Simulation summary

Within r2SCAN+rVV10, one Fe atom on free-standing monolayer 1T-SnS2 with two S vacancies, one in each face and as close as they can be (remark: not checked against measurements; assumes that the spin changes freely; a lower state that displaces an atom of the sheet isn't counted) is found to have a through-plane migration barrier across the sheet from the deepest site of 1.58 eV.